Compound; Case; Theory; Remark; Transition level above valence band of amorphous La2O3 (+3/+1) [eV]
an O vacancy with added H near the interface of amorphous La2O3 on amorphous SiO2; 3.1 Å into the amorphous La2O3 from interface 1; r²SCAN; "one site in one model; the passivant doesn't stay bonded at the defect; includes a wider rearrangement of the stack; the same calculation in HSE06 missed its lab check"; 2.30